Computed values

crystal & symmetry & system & method & remark & result \\
\hline
the reaction (CH3)2NNH2* → N(CH3)2* + NH2* on Ru(0001) precovered with 1.9 (EtCp) per nm² & - & 1.59 nm² cell & RPBE//rev-vdW-DF2 & the clean surface's cell may differ in width & transition-state energy relative to that on the clean surface, both referenced to the gas phase 0.92 eV \\
an isolated pair of neutral W and Au atoms & - & lowest electronic state found, relative to the separate atoms & scalar-relativistic LDA & not checked against measurements & potential energy of interaction with the atoms 1 Å apart 307.6 eV \\
the reaction SiF2* → SiF* + F* on Mo(321) & - & - & r²SCAN+rVV10//rev-vdW-DF2 & not checked against measurements & ΔE_rxn (species adsorbed separately) -0.94 eV \\
NH2 adsorbed on fluorinated anatase TiO2(101), with 5.2 terminal F and 5.2 bridging F per nm² & - & coverage 0.86 per nm², intact & r²SCAN+rVV10 & - & net Bader charge of the adsorbate 0.13 e; vacuum level shift ΔE_vac due to adsorption -0.72 eV; unsigned net spin moment of the adsorbate by Hirshfeld population analysis 0.91 μ_B \\
clean Ge(001) 2×1 & - & reaction SiHCl3(g) → SiHCl2* + Cl* (dissociative adsorption; the two halves go to the two atoms of one dimer) at whichever two nearby dimer atoms give the lowest path (bare Ge and bare Ge), cell cross-section 2.56 nm² parallel to the surface & rev-vdW-DF2//r²SCAN+rVV10 & not checked against measurements & adsorption energy before reaction, E(adsorbed) − E(separated) -0.38 eV; overall reaction energy, from the separated reactants to the product -1.36 eV \\
dissociation of CH3CH2CH2C* into CH3CH2CHC* and H* on the Si-terminated TiSi(210) surface (lattice parameters b < c < a) & - & - & rev-vdW-DF2 & not checked against measurements & ΔE_rxn (species adsorbed separately) 0.26 eV \\
the gas-phase ion-pair formation e⁻ + nPrCHO → CH3CH2CH2CO⁺ + H⁻ + e⁻ & - & parent molecule: butanal & ωB97M-V//ωB97X-D3(BJ) & not checked against measurements & 0 K thermochemical limit for the reaction 9.58 eV \\
second intermediate in the aqueous cleavage of the Ge-H bond of GeH(SiH3)F-H (a cluster model of SiGe) by OH⁻ & - & 3 further explicit waters, etchant at 1 mol/L, associative path; at this point: with the bond broken and a new group on the center & ωB97M-V/SMD//B3LYP-D4 & - & IAO charge on the central Ge atom 1.05 e; IAO charge on the leaving H -0.53 e; Ge-O Wiberg bond order (new bond) 0.84 \\
a Si vacancy near the interface of SiO2 on Si(001) under 1.5% biaxial tension & - & 2.1 Å into the Si from interface 1, at a site bonded to 4 Si, Fermi level at the VBM of Si, against Si & r²SCAN & one site in one model; the defect moves or rebonds away from this site; includes a wider rearrangement of the stack; a lower state of another sort isn't counted; not checked against measurements & ΔH_f (q = -2) 3.67 eV \\
the gas-phase dissociative ionization e⁻ + SiF2(SMe) → SiF2 + SMe⁺ + 2 e⁻ & - & - & B2GP-PLYP-D3(BJ)//ωB97X-D3(BJ) & not checked against measurements & 0 K thermochemical limit for the reaction 10.79 eV \\
amorphous In-Ga-Zn oxide (In:Ga:Zn = 2:2:1) & - & Zn atom (with a share of the trapped electrons; neighbours O at 1.95, 2.12 and 2.29 Å; nearest metal Zn at 2.50 Å; 2.57 Å from the defect) at interstitial H (charge -1; as a hydroxyl; nearest metals Ga at 2.4 Å, Zn at 2.6 Å, Zn at 2.6 Å, In at 2.8 Å and Ga at 2.9 Å) & r²SCAN & not checked against measurements; a learned potential made the glass; it may ionize in a larger cell; metals trap two of the electrons, and in HSE06 such forms are almost never as stable as charge +1; without the cell's charged background, about 0.2 eV higher per unit of positive charge; with the core hole its sign may differ & initial-state Zn 1s binding energy relative to the average for zinc in the defect-free film 0.74 eV; initial-state ΔBE(Zn 1s) vs. the same atom without the defect 0.70 eV \\
wurtzite AlN with Mg on 16.7% of the cation sites and Ta on 8.33% of the cation sites & - & (0001) film at +2% biaxial strain, one quasi-random Al36Mg8Ta4N48 cell & LDA & the same calculation in r2SCAN+rVV10 missed its lab check & ε_∞ perpendicular to c 4.95; ε_∞ parallel to c 5.27 \\
the first transition state in the aqueous cleavage of the Ga-O bond of Ga(OH)2(H2O)-OIn(OH)2(H2O) (a cluster model of an oxide of In, Ga, Zn or Sn, such as IGZO or ITO) by HF & - & 3 further explicit waters, etchant at 1 mol/L, a path on which the metal first binds the new group; at this point: Ga-F forms & B3LYP-D4/C-PCM & - & Ga–O distance to the leaving group 1.919 Å; abs(ν_imag) 87 cm⁻¹; forming Ga–F bond distance 2.587 Å; angle between the incoming and leaving groups at the reaction center 80 ° \\
hexagonal gallium phosphide & P63mc, No. 186 & glide on (10-10) with slip vector 1/3[-12-10], narrowly spaced planes, interplanar spacing 1.11 Å & r²SCAN & - & length of the slip vector, b 3.842 Å \\
reaction TeOCl(g) + e⁻ → TeO⁺(g) + Cl(g) + 2e⁻ & - & - & B2GP-PLYP-D3(BJ)//ωB97X-D3(BJ) & not checked against measurements & 0 K thermochemical limit for the reaction 11.55 eV \\
1.0×10²¹ cm⁻³ P-doped SiC (polytype 4H, P63mc, Si-site dopant fraction 2.08%) & - & dopants: neutral and periodic, site: quasi-cubic, neighbors: 4 C, lattice: undoped r2SCAN, site symmetry: 3m, SOC: off & TASK on r²SCAN geometries & the same calculation in HSE06 missed its lab check; another form is close in energy, and other methods may prefer it & theoretical bandgap shift upon doping, measured between the host-like band edges -0.029 eV \\
CH3Cl adsorbed on Co/Si-terminated CoSi2(110) & - & - & detailed balance with unit sticking on rev-vdW-DF2 & this method missed its lab check on binding energies & log10 k_des(200 °C) in s⁻¹ 10.0; log10 k_des(300 °C) in s⁻¹ 10.8; log10 k_des(400 °C) in s⁻¹ 11.4 \\
clean (010)-oriented NiSi surface (Pnma convention, b shorter than a and c) & - & O atom (bonded to H and O, and to Si of the surface) of intact adsorbed H2O2, adsorbate coverage of 0.89 per nm² & r²SCAN ΔSCF on r²SCAN+rVV10 geometries & not checked against measurements; the thin slab distorts; the surface is metastable, as it has a lower form; at best metastable, as a reacted form is lower & vacuum-referenced O 1s binding-energy shift ΔE_b (adsorbate-free work function φ added) from O attached to H and O in gaseous H2O2 -2.52 eV; initial-state part of the O 1s shift (relative to O bonded to H and O in gaseous H2O2, after adding the adsorbate-free surface's work function) 2.57 eV; final-state (screening) part of the O 1s shift (relative to O bonded to H and O in gaseous H2O2, after adding the adsorbate-free surface's work function) -5.09 eV \\
amorphous In-Ga-Zn oxide (In:Ga:Zn = 1:3:2) & - & Ga atom (bonded to 5 O; 3.83 Å from the defect) at interstitial H (charge -1; as H on metal; nearest metals Zn at 1.7 Å, Zn at 1.7 Å, Zn at 2.4 Å, Zn at 3.1 Å and In at 3.1 Å) & HSE06 on r²SCAN geometries & such values missed their lab check; a learned potential made the glass; usually not the lowest form at this charge & ⁷¹Ga quadrupole coupling C_Q (eQV_zz/h) -24.3 MHz \\
the reaction cyclo[C(CHCH3)CHCHCHCH]* + O* → cyclo[C(CHCH2)CHCHCHCH]* + OH* on Rh(211) & - & - & rev-vdW-DF2 & this method missed its lab check & activation energy E_a (reference: reactants adsorbed separately) 1.14 eV \\
CH3OH adsorbed on Si-terminated PtSi(011) (axes b < a < c) & - & - & r²SCAN+rVV10//rev-vdW-DF2 & the same calculation in rev-vdW-DF2 missed its lab check & adsorption energy E_ads (negative = bound) -1.03 eV; formation energy w.r.t. CH4(g) + H2O(g) + H2(g) 0.25 eV \\
bare m-HfO2(-111) surface & - & reaction Hf(OCH3)2* + CH3OH(g) → Hf(OCH3)3* + H* (on O) at a top Hf atom (originally bonded to 6 O), simulation cell with a 1.31 nm² cross-section parallel to the surface & rev-vdW-DF2//r²SCAN+rVV10 & not checked against measurements; a state may be metastable & reaction energy of ligand uptake -0.90 eV \\
aqueous conversion of [NiCl2(OH)(H2O)3]⁻ (octahedral, triplet) to [NiCl2(OH)(H2O)]⁻ (tetrahedral, triplet) & - & equation balanced using liquid H2O & LC-ωPBE-D3(BJ)/SMD//B3LYP-D4 with no outer waters & not checked against measurements & ΔG° at 25 °C -11.4 kJ mol⁻¹ \\
p(2×2)-O/Ir(111) (0.25 ML, fcc hollow) & - & C atom (bonded to O and Ir of the surface) of reacted CF (split into CO (with O from the slab, on Ir) and F (on Ir)), adsorbate coverage of 0.98 per nm² & PBEsol ΔSCF on r²SCAN+rVV10 geometries & not checked against measurements; other products may be lower & ΔBE(C 1s) vs. C bonded to 4 H in gas-phase CH4, after adding the work function Φ of the adsorbate-free surface 0.93 eV \\